Computed values

| Crystal | Symmetry | Case | Functional | Remark | Closest molybdenum–germanium distance, charge state -3 [Å] | Closest molybdenum–germanium distance, charge state -4 [Å] |
|---|---|---|---|---|---|---|
| GeAsSe | Pnna | interstitial Mo | DD-RSH-CAM | this charge state isn't settled | 2.47 | 2.46 |